Computed values

* YScO2Se (space group P21/m), interstitial H: r2SCAN with HSE06 band edges ε(+/-) − Ev 1.67 eV, Ec − ε(+/-) 1.58 eV